First-principles data

When the Na self-interstitial in triclinic Na8Ba3SrMg4P8O32 (P-1) is calculated with r²SCAN, the ΔV_rel(Na_i) is 36.7 Å^3.